Computed values

When a surface N atom (bonded to 2 H and Si, and to Si of the adsorbate; 0.1 Å above the adsorbate-free surface's top heavy atom) beside intact adsorbed SiF4 on Si(100)-2×1 surface saturated with H–Si–Si–NH2 dimers, all oriented the same way within a row (surface coverage 0.85 nm⁻²) is calculated with PBEsol ΔSCF on r²SCAN+rVV10 geometries (remark: its lab check passed, but had no case like this), the core-level N 1s binding energy (from the vacuum level of the adsorbate-free surface, calibrated to one measured line) is 403.78 eV.
When an N atom (in C2CoNO3; bonded to O and Co) of the adsorbed product of the step Co(CO)3(NO) → Co(CO)2(NO)* + CO on β-Si3N4(0001) with 6.0 NH2 and 6.0 NH per nm² (coverage 0.67 per nm²) is calculated with PBEsol ΔSCF on r²SCAN+rVV10 geometries (remark: its lab check passed, but had no case like this; the product may have lower forms; less sure, as electrons probably drifted into a level that the hole pulls down), the core-level N 1s binding energy (from the vacuum level of the adsorbate-free surface, calibrated to one measured line) is 405.31 eV and the core-level N 1s binding-energy shift (relative to the substrate's own line) is 4.76 eV.
We ran HSE06 ΔSCF on r²SCAN+rVV10 geometries on an N atom (in C6H18N3Sn; bonded to 2 C and Sn) of the adsorbed product of the step O-H* + Sn(NMe2)4 → O-Sn(NMe2)3* + HNMe2 on HfO2(-111) (monoclinic, hydroxylated, 2.3 terminal OH + 2.3 bridging OH + 2.3 H2O per nm²) (surface coverage 0.76 nm⁻²) (remark: its lab check passed, but had no case like this; the product may have lower forms) and found that its core-level N 1s binding energy (from the vacuum level of the adsorbate-free surface, calibrated to one measured line) is 402.43 eV.
We ran PBEsol ΔSCF on r²SCAN+rVV10 geometries on an N atom (in C11H24HfN3, which has no bond to the surface; bonded to 2 C and Hf; one of 2 alike) of reacted HfCp(NMe2)3 (turned into C11H24HfN3 (with H from the slab, with no bond to the surface)) on O-terminated TiN(111) (1 ML of O on the sites of the next N layer, with H on one third of the O atoms) (surface coverage 0.62 nm⁻²) (remark: its lab check passed, but had no case like this; an idealized termination; other products may be lower; the hole is probably overscreened in this small cell; a charge-transfer final state, so the main line may lie higher) and found that its core-level N 1s binding energy (from the Fermi level, calibrated to one measured line) is 399.78 eV and its core-level N 1s binding-energy shift (relative to the substrate's own line) is 2.34 eV.
We ran PBEsol ΔSCF on r²SCAN+rVV10 geometries on an N atom (bonded to 2 C and Ta, and to Zr of the surface; one of 2 alike) of intact adsorbed Ta(NMe2)5 on pristine monoclinic ZrO2(-111) (surface coverage 0.75 nm⁻²) (remark: its lab check passed, but had no case like this; partly dissociated, with a bond stretched by over 18%) and found that its core-level N 1s binding energy (from the vacuum level of the adsorbate-free surface, calibrated to one measured line) is 402.80 eV.
When a surface N atom (bonded to 3 Ga, and to Ga of the adsorbate; level with the adsorbate-free surface's top heavy atom) beside intact adsorbed GaMe3 on clean (10-10) surface of GaN (surface coverage 1.01 nm⁻²) is calculated with PBEsol ΔSCF on r²SCAN+rVV10 geometries (remark: its lab check passed, but had no case like this; at best metastable, as a reacted form is lower), the core-level N 1s binding energy (from the vacuum level of the adsorbate-free surface, calibrated to one measured line) is 401.90 eV and the core-level N 1s binding-energy shift (relative to the substrate's own line) is -0.18 eV.